Simulation summary

We ran DFT (PBEsol) on triclinic AlGaCaSe₂TeS in P1, #1 and found that its volume per atom is 26.3 Å³ per atom.
We ran WC on trigonal hafnium titanium carbide (HfTi₂C₂) in P3m1, #156 (at p = 10 GPa) and found that its near-Fermi-level density of states (DOS, window half-width ≈ 0.2 eV) is 0.368 states/eV per atom.